Li2RuO3 (C2/m), (131) surface by r2SCAN meta-GGA -> vacuum work function 3.90 eV